Computed values

| Compound | System | Theory | Remark | Atomic s spin population ρs in the PAW sphere [electrons] | Atomic p spin population (PAW sphere) [electrons] | Atomic d spin population ρd within the PAW radius [electrons] |
|---|---|---|---|---|---|---|
| amorphous InGaZnO4 | Ga atom (neighbours O at 1.83, 1.85, 1.86 and 1.92 Å; nearest metal Zn at 2.89 Å; 6.32 Å from the defect) at an O vacancy holding one H (charge 0; as H on metal; the missing O was bonded to 3 In and 1 Zn; nearest metals In at 2.1 Å, Zn at 2.3 Å, In at 2.5 Å, In at 2.8 Å and Ga at 3.0 Å) | LAK on r2SCAN geometries | a learned potential made the glass; this form is never the stable one in HSE06 | -0.004 | -0.003 | 0.006 |